1. K3Y2USe6 (C2/m): HSE06 calculated band gap 1.17 eV
2. La3Bi2Sb (Immm): r2SCAN+rVV10 sunlight absorbed by an opaque piece 61 %, daylight through a 10 nm film 37 %, width of hyperbolic range 0.00 eV, mean interband ε2 from 800 to 2500 nm 11